Within hybrid DFT (HSE06), an Y_{Hf}-H_{i} pair in HfO2 (#29) (charge -1, spin 1/2, about C1 symmetry, nucleus: O with 4 Hf at 2.10 to 2.27 Å and 1 H at 2.29 Å, 2.29 Å from the atom with the most spin) (remark: this charge is never the stable one; the electron may be partly the host's own) is found to have a principal ¹⁷O hyperfine value (smallest in size) of -19.2 MHz, a principal ¹⁷O hyperfine value (middle in size) of -19.2 MHz, a principal ¹⁷O hyperfine value (largest in size) of -37.2 MHz and a core-polarization part of the isotropic ¹⁷O hyperfine coupling of 4.38 MHz.